Computed values

We ran rev-vdW-DF2 on a bilayer of BiTeBr (Br-Bi-Te from the bottom) on BiTeBr (Te-Bi-Br from the bottom) in AbC BcA stacking (sites lettered from the bottom, anions in capitals) (remark: not checked against measurements; sensitive to the choice of valence shells) and found that its energy difference ΔE from the AbC AbC configuration is 2.98 meV per unit cell and its interlayer separation measured between the facing planes of atoms is 2.968 Å.

We ran optB86b-vdW on a parallel bilayer of CdI2-type ZnBr2 on ZrS2 midway between AbC AbC and AbC BcA stacking (sites lettered from the bottom, anions in capitals, strained to a common lattice) (remark: not checked against measurements; sensitive to the choice of valence shells) and found that its energy difference ΔE from the AbC AbC configuration is 17.34 meV per unit cell and its interlayer separation measured between the facing planes of atoms is 3.217 Å.

When a ZrSSe-on-HfSe$_2$ heterobilayer at a fractional upper-layer shift of 1/6 of the long unit-cell diagonal from the AbC CaB registry, ZrSSe ordered S-Zr-Se bottom to top (in-plane positions lettered from the bottom up, anions as capitals, layers strained to match, AbC AbC corresponds to 1/3) is calculated with r²SCAN+rVV10 (remark: not checked against measurements), the energy difference ΔE from the AbC AbC configuration is 50.02 meV per unit cell, the interlayer separation measured between the facing planes of atoms is 3.406 Å and the electrostatic potential of the top vacuum region relative to the bottom one is -97.9 mV.

We ran DFT-LDA on a parallel bilayer of CdI$_2$-type ZnI$_2$ in AbC BcA stacking (stacking written from the bottom layer up, anion sites capitalized) (remark: not checked against measurements) and found that its energy difference ΔE from the AbC AbC configuration is 8.94 meV per unit cell, its interlayer separation measured between the facing planes of atoms is 3.428 Å, its rigid-layer shear mode frequency is 11.6 1/cm and its layer-breathing phonon frequency with the layers treated as rigid is 23.8 1/cm.